[r2SCAN+rVV10] Pb₂Nb₄C₃ in No. 164: energy of formation = -0.47 eV per atom
[r2SCAN+rVV10] Zr₁₆CoBr₃₁ in No. 160: energy of formation = -1.42 eV per atom
[r2SCANh] Mg8Cd16Zn7PdO32 in C2/m: energy of formation = -1.66 eV per atom
[r²SCAN] Y₄Sb₃O in No. 122: energy of formation = -1.71 eV per atom
[r²SCAN] Ni₆Mg₅Ho₈ in No. 127: energy of formation = -0.27 eV per atom
[r2SCAN+U] Fe₅B₄O₁₂ in No. 2: energy of formation = -2.07 eV per atom
[r²SCAN] TiCd3 in P63/mmc: energy of formation = 0.03 eV per atom
[r²SCAN] TaPaC₂ in No. 166: energy of formation = -0.68 eV per atom
[r²SCAN] Zn₉CuNi₁₂RbSb₂ in No. 129: energy of formation = -0.21 eV per atom
[r²SCAN] OsAl6 in Cmcm: energy of formation = -0.30 eV per atom
[r2SCAN+rVV10] calcium dioxide (CaO₂) in No. 205: energy of formation = -2.15 eV per atom [lab value: CaO2 (tetragonal, I4/mmm): formation enthalpy = -156.4 kcal/mol (298 K)]
[r2SCAN+rVV10] Rb₇GaBF₄Br₇ in No. 160: energy of formation = -2.20 eV per atom
[r²SCAN] FeCr₁₁Si₂₄ in No. 21: energy of formation = -0.21 eV per atom
[r2SCAN+rVV10] LiGaO2 in P-3m1: energy of formation = -1.98 eV per atom
[r2SCAN+rVV10] Te2S3O13 in C2: energy of formation = -1.20 eV per atom
[r2SCAN+rVV10] Li2Ga5Se8 in P-4: energy of formation = -0.78 eV per atom
[HSEsol] IrCs₂₀As₃S₁₆F₈ in No. 38: energy of formation = -1.50 eV per atom
[r²SCAN] HfCsAsS in No. 11: energy of formation = -1.30 eV per atom
[r²SCAN] Al₃NiFe₂ in No. 10: energy of formation = -0.35 eV per atom
[r²SCAN] Ti4Cd3ZnB7 in Cmcm: energy of formation = -0.77 eV per atom
[r²SCAN] Cd2V2O7 in C2/m: energy of formation = -2.17 eV per atom
[r²SCAN] zirconium (Zr) in No. 63: energy of formation = 0.02 eV per atom
[r2SCAN+D4] W₆PoSe₆S₅ in No. 157: energy of formation = -0.66 eV per atom
[r2SCAN+U] Mo₃Ni₂Na₂O₁₂ in No. 2: energy of formation = -1.88 eV per atom
[HSE] PaCu₂CsS₄ in No. 12: energy of formation = -1.32 eV per atom
[r²SCAN] PaAgKAsSe₂ in No. 63: energy of formation = -1.15 eV per atom
[r²SCAN] IrMo in No. 51: energy of formation = -0.33 eV per atom
[r²SCAN] ordered Ba₀.₅Ca₁.₅Os₃Si₃ in No. 99: energy of formation = -0.54 eV per atom
[r²SCAN] ordered BaTa₀.₅Nb₀.₅CN in No. 51: energy of formation = -0.86 eV per atom
[rev-vdW-DF2] Te₂Se in No. 186: energy of formation = 0.02 eV per atom
[rev-vdW-DF2] Y4C2Se in R-3m: energy of formation = -0.87 eV per atom
[r²SCAN] Ir₅ScCsGe₂ in No. 123: energy of formation = -0.43 eV per atom